DFT results

With DFT-PBEsol, we obtain for BaYAg4 [F-43m, no. 216] a DOS within ~0.2 eV of EF of 0.793 states/eV per atom.
Calculations on Mg2RuCu [P4/mmm, no. 123] ((110)-plane biaxial strain: +3%, cell clamped out of plane) with DFT (r2SCAN) yield a DOS within ~0.2 eV of EF of 0.462 states/eV per atom, a mean magnitude of the group velocity on the Fermi surface of 4.473 10⁵ m/s, a strain energy of 19.12 meV atom⁻¹ and a ⟨σ∥⟩ (tension positive) of 6.419 GPa.
With r2SCAN-L, we obtain for AlB2-type MoB2 (-3% equibiaxial strain in (11-20)) a DOS within ~0.2 eV of EF of 0.478 states/eV per atom, a mean magnitude of the group velocity on the Fermi surface of 6.578 10⁵ m/s, a strain energy of 33.51 meV atom⁻¹ and a ⟨σ∥⟩ (tension positive) of -20.50 GPa.
With SG4, we obtain for TaCo3 [P6_3/mmc, no. 194] a DOS within ~0.2 eV of EF of 0.936 states/eV per atom.
Calculations on Ni3Mn3Ga2 [Pmmm, no. 47] (same cell size and shape as Ni3Zn3Ga2) with DFT (r2SCAN) yield a DOS within ~0.2 eV of EF of 0.451 states/eV per atom, a spin polarisation near the Fermi level of -28.58 %, an arithmetic mean of the Voigt and Reuss shear moduli of 69.29 GPa, an aggregate Young's modulus Y (VRH) of 181.2 GPa, a largest on-site spin moment of 3.701 μB and an isotropic Poisson ratio (VRH) of 0.307.
With PBEsol+D3(BJ), we obtain for famatinite-type Cu3AsSe4 a DOS within ~0.2 eV of EF of 0.305 states/eV per atom.
Calculations on NiIr2Cu3 [Pmmm] with DFT (LDA) yield a DOS within ~0.2 eV of EF of 0.930 states/eV per atom.
Calculations on FeTi2Si2 [Immm, no. 71] (shear strain of +3% between the [001] and [010] directions) with hybrid DFT (HSE06) yield a DOS within ~0.2 eV of EF of 0.488 states/eV per atom, a strain energy of 4.679 meV atom⁻¹ and a shear stress τ of 3.730 GPa.
Calculations on In3As2Sb [Immm] with TASK yield a DOS within ~0.2 eV of EF of 0.476 states/eV per atom.
With BEEF-vdW, we obtain for La3CuZn2CdSi2 [Amm2, no. 38] (same cell size and shape as Sc3CuZn2CdSi2) a DOS within ~0.2 eV of EF of 0.545 states/eV per atom.
With DFT (r2SCAN), we obtain for IrRhSi2 [P21/m] (+1% biaxial strain in the (010) plane) (remark: doubtful: the average over energy may be far from the value at the Fermi level itself, and can even change the other way) a DOS within ~0.2 eV of EF of 0.299 states/eV per atom.
Calculations on CaCo2Sn7 [I4/mmm, no. 139] with MS-B86bl yield a DOS within ~0.2 eV of EF of 0.409 states/eV per atom.
Calculations on Mo4TaN4 [I4/m, no. 87] with DFT (r2SCAN) yield a DOS within ~0.2 eV of EF of 0.287 states/eV per atom.
With DFT (LDA), we obtain for LaTaSbO6 [P312] a DOS within ~0.2 eV of EF of 0.469 states/eV per atom.
Calculations on Ru5Ir2Ni [R-3m, no. 166] with DFT-PBEsol yield a DOS within ~0.2 eV of EF of 1.499 states/eV per atom.
With r2SCAN-L, we obtain for FeNi3 [I4/mmm, no. 139] a DOS within ~0.2 eV of EF of 0.766 states/eV per atom, a spin polarisation near the Fermi level of -58.90 % and a largest on-site spin moment of 2.918 μB. In the lab, FeNi3 (Cu3Au type (L1_2), Pm-3m) shows an ordered moment of 2.97 μB (for Fe, 298 K, neutron diffraction and magnetization).
With DFT-PBEsol, we obtain for HfFeNiSi2 [Cccm, no. 66] a DOS within ~0.2 eV of EF of 0.548 states/eV per atom.
Calculations on L12 TiPd3 [Pm-3m, no. 221] ([111] axis strained by -3.6%, remaining dimensions unchanged) with rSCAN yield a DOS within ~0.2 eV of EF of 0.478 states/eV per atom, a mean magnitude of the group velocity on the Fermi surface of 2.409 10⁵ m/s, a strain energy of 24.30 meV atom⁻¹ and a uniaxial stress (tension positive) of -14.94 GPa.
With DFT (r2SCAN), we obtain for YFe2Ge2 [I4/mmm, no. 139] ((001)-plane biaxial strain: +2.25%, cell clamped out of plane) (remark: doubtful: it relaxed to a cell whose proportions differ from the given one's by over 8%) a DOS within ~0.2 eV of EF of 0.411 states/eV per atom, a spin polarisation near the Fermi level of -30.28 %, a largest on-site spin moment of 2.792 μB, a strain energy of 13.06 meV atom⁻¹ and a ⟨σ∥⟩ (tension positive) of 5.362 GPa.
With OFR2, we obtain for RbTmO2 [R-3m, no. 166] a DOS within ~0.2 eV of EF of 1.696 states/eV per atom, a mean magnitude of the group velocity on the Fermi surface of 0.327 10⁵ m/s, a spin polarisation near the Fermi level of -100 % and a largest on-site spin moment of 1.801 μB.
With BEEF-vdW, we obtain for Ti2PdNiSi4 [Pm, no. 6] ([010] axis strained by -3.6%, remaining dimensions unchanged) a DOS within ~0.2 eV of EF of 0.403 states/eV per atom, a strain energy of 16.26 meV atom⁻¹ and a uniaxial stress (tension positive) of -10.55 GPa.
With DFT (r2SCAN), we obtain for K2BaIrO5 [Immm, no. 71] (at 2 GPa) a DOS within ~0.2 eV of EF of 0.644 states/eV per atom.
With DFT (LDA), we obtain for In3S4 [Cmmm] a DOS within ~0.2 eV of EF of 0.132 states/eV per atom, an arithmetic mean of the Voigt and Reuss shear moduli of 35.14 GPa, an aggregate Young's modulus Y (VRH) of 88.02 GPa, an isotropic Poisson ratio (VRH) of 0.253, a polycrystalline P-wave velocity of 4.562 km/s and an isotropic aggregate VS of 2.625 km/s.
With DFT (r2SCAN), we obtain for WPt5 [P4/mmm] (at 5 GPa) a DOS within ~0.2 eV of EF of 1.121 states/eV per atom.
With optB88-vdW, we obtain for Ta3PdAu2 [P4/mmm, no. 123] a DOS within ~0.2 eV of EF of 0.666 states/eV per atom.
Calculations on Zr2WTi2C5 [R3m, no. 160] (uniaxial [0001] strain of +2%) with AM05 yield a DOS within ~0.2 eV of EF of 0.240 states/eV per atom.
Calculations on FeCo2Pt5 [Cmmm] with BEEF-vdW yield a DOS within ~0.2 eV of EF of 1.101 states/eV per atom, a spin polarisation near the Fermi level of -49.10 % and a largest on-site spin moment of 3.003 μB.
With r2SCAN+SOC, we obtain for Ti3Pd5 [P4/mmm, no. 123] (at 15 GPa) a DOS within ~0.2 eV of EF of 0.588 states/eV per atom.
Calculations on Co5AlCu [I4mm] with AM05 yield a DOS within ~0.2 eV of EF of 1.112 states/eV per atom, a spin polarisation near the Fermi level of -62.00 % and a largest on-site spin moment of 1.632 μB.
Calculations on La3YIn4 [P4/mmm] with revTPSS yield a DOS within ~0.2 eV of EF of 0.550 states/eV per atom.
With rev-vdW-DF2, we obtain for CuZnBi [Cmcm, no. 63] a DOS within ~0.2 eV of EF of 0.299 states/eV per atom.
With DFT (r2SCAN), we obtain for SrAu2Ga2 [P4/nmm] (at 1 GPa) a DOS within ~0.2 eV of EF of 0.418 states/eV per atom.